Simulation summary

H-covered Ru(0001) (θ = 1 ML, fcc sites), C atom (in C8H25MoN4; bonded to 3 H and N; one of 8 alike) of reacted Mo(NMe2)4 (turned into C8H25MoN4 (with H from the slab, on Ru)), surface coverage 0.99 nm⁻²
functional: RPBE ΔSCF on r²SCAN+rVV10 geometries
remark: its lab check passed, but had no case like this; other products may be lower
EB(C 1s) (EF = 0, calibrated to one experimental line): 285.57 eV

clean Si(111)-2×2 with adatoms, band of the Si-B stretch of BH3 bonded to Si (mixed with the motion of the slab's own bonds; one mode per cell) at the reacting site after the step B2H6(g) → BH3* + BH3(g) (at an adatom and the nearest rest atom (bare Si and bare Si)), supercell cross-section 1.5 nm²
functional: r²SCAN+rVV10
remark: the product may have lower forms
wave number (harmonic): 542 1/cm
harmonic vibrational frequency upon H-to-D isotopic substitution: 509 1/cm

amorphous InGaZnO4 (cooled at 3 K/ps), interstitial H (charge 0; as H on metal; nearest metals Zn at 1.7 Å, Zn at 1.8 Å, Ga at 2.9 Å, Zn at 3.4 Å and Zn at 3.5 Å)
functional: HSE06 on r²SCAN geometries
remark: not checked against measurements; a learned potential made the glass; this form is never the stable one in HSE06
standard deviation of the full EPR spectrum due to In, Ga and H hyperfine splittings: 19.5 mT
rms width of the whole ESR spectrum from In, Ga and H hyperfine coupling with the dominant nucleus omitted: 13.7 mT
normalized participation ratio of the spin density (~170-atom cell): 0.035

the gas-phase dissociative ionization e⁻ + C2F5Cl → CF2Cl⁺ + CF3 + 2 e⁻, parent molecule: chloropentafluoroethane
functional: PBE0-D3(BJ)//ωB97X-D3(BJ)
thermochemical reaction threshold ΔE(0 K): 12.24 eV